Calculated properties

Compound & Symmetry & System & Method & Remark & Result \\
\hline
In3Al2GaSe6 & - & sheet & PBEsol & doubtful & IP 5.93 eV \\
Si6C5Ge & P31m & Sn substituting for Si (site 3 of 3), 1 in 18 & r2SCAN & - & a 5.607 angstrom; cell parameter along the c axis 5.296 angstrom; mean distance between the dopant and its 3 nearest neighbours 2.184 angstrom; volumetric strain based on volume per atom 2.244 % \\